Computed values

According to r²SCAN+rVV10 with HSE06 band edges, In on the Cd site in CdZn$_3$Se$_4$ [#115] (in the growth that favours it most) has a charge-state +1 formation energy (E$_F$ at the VB maximum) of -1.13 eV, a charge-state 0 formation energy (E$_F$ at the VB maximum) of 0.96 eV and a charge-state -1 formation energy (E$_F$ at the VB maximum) of 3.44 eV.
At the r²SCAN with HSE06 band edges level, Co on Cu's site in SrCu2GeSe4 [Ama2] (remark: further charges may be stable) shows an unpaired electron number in the q = +1 state of 3 and an unpaired electron number in the q = 0 state of 2.